Calculated properties

## MgMn2O6Sn (R3), temperature: 600 K
r2SCAN+U results
lattice thermal conductivity (κ_l) along [100]: 4.1 W/mK
b-direction phonon thermal conductivity k_ph: 4.1 W/mK
c-axis phonon thermal conductivity k_ph: 3.1 W/mK